DFT results

Within hybrid DFT (HSE06), YEu4Ba in P4/mmm (remark: doubtful: it relaxed to a cell whose proportions differ from the given one's by over 8%) is found to have a net spin moment of 5.0 Bohr magnetons per atom.
Ni4Pt in I4/m was studied in hybrid DFT (HSE06), where its net spin moment equals 0.8 Bohr magnetons per atom.
Within hybrid DFT (HSE06), antiperovskite InCo3N is found to have a net spin moment of 0.7 Bohr magnetons per atom.
Within DFT-PBEsol, CrNiAuPd in Pmmm is found to have a net spin moment of 0.8 Bohr magnetons per atom.
CuNiPdSi in I-4m2 (on the lattice of PdNiCuGa) was studied in DFT-PBEsol, where its net spin moment equals 0.0 Bohr magnetons per atom.
In experiments on unstrained SrRuO3 (orthorhombic perovskite, Pnma), the saturation moment per atom is 0.28 μB. SrRuO3 in I4/mcm (-1% biaxial strain in the (110) plane) was studied in WC, where its net spin moment equals 0.3 Bohr magnetons per atom.
CaGd2InS in P4/mmm was studied in BLYP+U (remark: not the ground state), where its net spin moment equals 2.9 Bohr magnetons per atom.
PtZn5V2 in C222 was studied in HSE12s (remark: doubtful: the cell isn't fully relaxed), where its net spin moment equals 0.6 Bohr magnetons per atom.
B19 AuTi (-3% biaxial strain in the (100) plane) was studied in AM05+SOC, where its net spin moment equals 0.2 Bohr magnetons per atom.
Mn2NiMoO6 in R3 was studied in optB88-vdW (remark: doubtful), where its net spin moment equals 0.7 Bohr magnetons per atom.
Within OFR2, ULi3O4 in I4/mmm (+3% uniaxial strain along [100], other dimensions held) is found to have a net spin moment of 0.1 Bohr magnetons per atom.
Within optB88-vdW, PtFeMn in Imm2 (remark: not the ground state) is found to have a net spin moment of 1.9 Bohr magnetons per atom.